Computed values

1. elementary step CH3C(CH2)NH2* → CH2C(CH2)NH2* + H* on β-Mo2N(001) (Mo/N termination): rev-vdW-DF2 (remark: not checked against measurements; the program warned about an electronic state) reaction energy for separately adsorbed reactants and products -0.40 eV
2. amorphous SiO2 after drying, with exposed, strained Si and a free OH coverage of 1.4 per nm², reaction O-H* + HfCl4 → O-HfCl3* + HCl, 1.45 nm² cell: r²SCAN+rVV10 (remark: not checked against measurements; one patch of a glass that a learned potential made; the slab has a lower form) E(adsorbed products) − E(separated reactants) -0.81 eV, reaction energy to the fully separated products, referenced to the separated reactants -0.32 eV, energy required to desorb the gaseous product 0.49 eV
3. splitting of surface-bound HCl into chlorine and hydrogen adatoms on the (111) face of iridium already carrying 5.8 CO per square nanometer, 1.03 nm² cell: rev-vdW-DF2 (remark: not checked against measurements) reaction energy for separately adsorbed reactants and products -0.94 eV
4. Pt(111) bearing 0.9 terrace Br per nm², etch step *Pt + *Br → PtBr(g) (the Pt is an adatom, and takes Br from the terrace), 1.07 nm² cell: rev-vdW-DF2//r²SCAN+rVV10 (remark: not checked against measurements; another form of the site takes a further ligand with no barrier; its electronic state is in doubt) E_rxn to the adsorbed product state -0.40 eV
5. the reaction CH3CHCH* → CH3CCH* + H* on Si-terminated TaSi2(10-12): rev-vdW-DF2 (remark: not checked against measurements) reaction energy for separately adsorbed reactants and products -0.05 eV
6. the reaction CHNH2* → CNH2* + H* on Si-terminated hexagonal MoSi2(10-11): RPBE//rev-vdW-DF2 (remark: not checked against measurements) reaction energy for separately adsorbed reactants and products 0.04 eV
7. amorphous HfO2 surface bearing 6.7 OH groups per nm², reaction [C4H10O3P]H* + HfCl4 → [C4H10O3P]HfCl3* + HCl at a full inhibitor layer of butylphosphonic acid (bound by BuPO3H2 + OH* → PC4H10O3* + H2O; 3.3 per nm²), 1.19 nm² cell: ωB97M-V//r²SCAN+rVV10 (remark: not checked against measurements; one patch of a glass that a learned potential made) E(adsorbed products) − E(separated reactants) -1.07 eV
8. surface reaction HCOOH(ads) → HCOO(ads) + H(ads) on Cp-covered Mo(110) (2.3 Cp nm⁻²), 1.75 nm² cell: optB88-vdW//rev-vdW-DF2 (remark: not checked against measurements) reaction energy for separately adsorbed reactants and products -1.30 eV
9. the reaction SiH3Br* → SiH3* + Br* on Si-terminated TiSi(210) (axes b < c < a): rev-vdW-DF2 (remark: not checked against measurements) reaction energy for separately adsorbed reactants and products -0.17 eV
10. the reaction Ti(N(CH3)2)(NH2)(Cp)* → Ti(HN(CH3)2)Cp(NH)* on N/Ti-terminated TiN(100): rev-vdW-DF2 (remark: this method puts whole depositions too far uphill) reaction energy for separately adsorbed reactants and products 1.13 eV
11. bare W(110), reaction MoCl5 → MoCl4* + Cl* at a full inhibitor layer of methanethiol (bound by MeSH → CH3S* + ½ H2; 8.1 per nm²), less one molecule per cell,, 1.48 nm² cell: optB88-vdW//r²SCAN+rVV10 (remark: not checked against measurements; a product has no bond to the surface, and might desorb; the reference layer relaxed to a lower form) E(adsorbed products) − E(separated reactants) -1.41 eV
12. H scission step AlH3(N(CH3)3)* → AlH2(N(CH3)3)* + H* on the (0001) facet of Co: optB88-vdW//rev-vdW-DF2 (remark: this method puts whole depositions too far uphill) reaction energy for separately adsorbed reactants and products -0.11 eV
13. bare ruthenium(0001), reaction Hf(MeCp)2Me(OMe) → Hf(MeCp)2(OMe)* + Me* (Hf(MeCp)2Me(OMe) = methoxo(methyl)bis(methylcyclopentadienyl)hafnium) at a full inhibitor layer of ethanol (bound by EtOH → C2H5O* + ½ H2; 5.7 per nm²), 1.57 nm² cell: r²SCAN+rVV10 (remark: not checked against measurements; a product has no bond to the surface, and might desorb; the inhibitors move aside, over an unknown barrier) E(adsorbed products) − E(separated reactants) 0.44 eV
14. amorphous Al2O3 surface bearing 7.2 OH groups per nm², reaction O-H* + Mo(NtBu)2(NMe2)2 → O-Mo(NtBu)2(NMe2)* + HNMe2 (Mo(NtBu)2(NMe2)2 = bis(tert-butylimido)bis(dimethylamido)molybdenum) at a full inhibitor layer of acetylacetone (enol) (bound by Hacac + OH* → C5H7O2* + H2O; 3.6 per nm²), less one molecule per cell,, 1.11 nm² cell: ωB97M-V//r²SCAN+rVV10 (remark: not checked against measurements; one patch of a glass that a learned potential made; the slab has a lower form) E(adsorbed products) − E(separated reactants) 0.19 eV, reaction energy to the fully separated products, referenced to the separated reactants 0.28 eV
15. clean C54-TiSi2(001), reaction HfCpCl3 → HfCl3* + C5H5* (HfCpCl3 = trichloro(cyclopentadienyl)hafnium), 1.57 nm² cell: r²SCAN+rVV10 (remark: not checked against measurements; other bonds change too; the slab has a lower form) E(adsorbed products) − E(separated reactants) -2.99 eV
16. dissociation of adsorbed CH3N(CH2)CH3 into CH3N(CH)CH3* and H* on Al-terminated Al3Ti(110): RPBE//rev-vdW-DF2 (remark: not checked against measurements) reaction energy for separately adsorbed reactants and products 0.89 eV
17. the reaction Ta(NH)Cl2* → TaCl2* + NH* on N-terminated ε-TaN(10-11): r²SCAN+rVV10//rev-vdW-DF2 (remark: this method puts whole depositions too far uphill) reaction energy for separately adsorbed reactants and products 0.49 eV
18. native oxide of molybdenum, modeled as amorphous MoO3 with 4.1 OH per nm², reaction O-[C3H9Si]* + MoO2Cl2 → O-MoOCl2(O[C3H9Si])* at a full inhibitor layer of (dimethylamino)trimethylsilane (bound by SiMe3(NMe2) + H* → SiC3H9* + C2H7N; 2.7 per nm²), less one molecule per cell,, 1.46 nm² cell: HSE06-D3(BJ)//r²SCAN+rVV10 (remark: not checked against measurements; one patch of a glass that a learned potential made) E(adsorbed products) − E(separated reactants) 0.09 eV
19. amorphous Ta2O5 surface bearing 4.7 OH groups per nm², reaction Hacac → acac* + H* (by O-H scission; Hacac = acetylacetone (enol)), 1.27 nm² cell: optB88-vdW//r²SCAN+rVV10 (remark: not checked against measurements; one patch of a glass that a learned potential made; the product is barely a minimum; the slab has a lower form) E(adsorbed products) − E(separated reactants) -1.26 eV
20. borophosphosilicate glass with three B and two P to 14 Si (modelled as Si28B6P4O75), reaction B-O + H2O → B-OH + H-O of one molecule with one B-O bond, at one 1.38 Å bond picked as typical, with the attacked B bonded to 3 O, and the leaving O to 1 B and 1 P at an angle of 142° to the bond: r²SCAN+rVV10 (remark: this method missed its lab check on reaction energies; the glass is a bond-switching model) ΔrE relative to the infinitely separated molecule and glass, negative if exoergic -0.40 eV
21. the reaction NH3* + O* → NH2* + OH* on Co/Si-terminated CoSi2(110): r²SCAN+rVV10//rev-vdW-DF2 (remark: not checked against measurements) reaction energy for separately adsorbed reactants and products 0.21 eV
22. biaxially strained (+1.5%) clean Si(001)-(2×1), reaction C (adatom) + Si (top layer) → C (top layer) + Si (adatom) (an adatom's exchange into the top layer), 2.44 nm² cell: r²SCAN+rVV10 (remark: not checked against measurements; a bare dimer is flat rather than buckled in some state; on this stretched face a flat dimer may be lower) reaction energy, E(products) − E(reactants) -0.42 eV
23. the reaction cyclo[C(CH2CH3)(O)CHCCHCH]* → cyclo[C(CH2CH3)(O)CCCHCH]* + H* on Rh(211): RPBE//rev-vdW-DF2 (remark: not checked against measurements) reaction energy for separately adsorbed reactants and products -0.19 eV
24. otherwise adsorbate-free Ge(001)-2×1 at −1.5% in-plane strain, reaction PH2* → PH* + H* (decomposition of an adsorbed fragment; the group's H moves to a surface Ge atom that is two bonds from its site, and its P atom bonds to a surface Ge atom that is two bonds from its site) at the two atoms of one dimer (Ge-PH2 and Ge-H), 2.48 nm² cell: HSE06-D3(BJ)//r²SCAN+rVV10 (remark: not checked against measurements) ΔEr to the product at the lowest-energy site found 0.03 eV
25. the reaction H2* + Br* → HBr* + H* on Al-terminated Al3Ta(110): r²SCAN+rVV10//rev-vdW-DF2 (remark: not checked against measurements) reaction energy for separately adsorbed reactants and products 1.58 eV
26. wurtzite-structure (B4) CoO(0001) with 5.7 bridging OH per nm², standing in for the native oxide of cobalt, reaction Mo(CO)6 → Mo(CO)5* + CO, 1.40 nm² cell: rev-vdW-DF2//r²SCAN+rVV10 (remark: not checked against measurements; this method nearly closes the oxide's gap) E(adsorbed products) − E(separated reactants) -0.08 eV, reaction energy to the fully separated products, referenced to the separated reactants 0.47 eV, energy required to desorb the gaseous product 0.55 eV
27. splitting of surface-bound SiI2OC(CH3)(CHC(CH3)(O)) into acac* and SiI2* on the Ni/Si-terminated (111) facet of NiSi, acac: acetylacetonate: r²SCAN+rVV10//rev-vdW-DF2 (remark: not checked against measurements; the surface itself rearranges; a bond is so stretched that an adsorbate may be little more than its pieces) reaction energy for separately adsorbed reactants and products -0.53 eV
28. a-Si3N4 with 4.3 F/nm² and 4.3 NH/nm², reaction HfCp(NMe2)3 → Hf(C5H5)(NMe2)2* + NMe2* (opening one of the surface's Si-N bonds; HfCp(NMe2)3 = (cyclopentadienyl)tris(dimethylamido)hafnium), 1.16 nm² cell: ωB97M-V//r²SCAN+rVV10 (remark: not checked against measurements; its edge-sharing tetrahedra may be unusually reactive; one patch of a glass that a learned potential made; the slab has a lower form) E(adsorbed products) − E(separated reactants) -1.27 eV
29. scission of C2H5* into C2H4* and H* on γ-TiAl(110) terminated by Al: rev-vdW-DF2 (remark: not checked against measurements) reaction energy for separately adsorbed reactants and products 0.22 eV
30. Co(CH2CHCH2)(CO)3* → Co(CO)3* + CH2CHCH2* on Al/Co-terminated CoAl(110): RPBE//rev-vdW-DF2 (remark: this method puts whole depositions too far uphill) reaction energy for separately adsorbed reactants and products -2.49 eV
31. reaction Cu(dmap)2* + O* → Cu(CH3N(CH3)CH2C(CH3)O)(dmap)* + OH* on Cu(111), dmap: 1-dimethylamino-2-propoxide: RPBE//rev-vdW-DF2 (remark: this method puts whole depositions too far uphill) reaction energy for separately adsorbed reactants and products -0.64 eV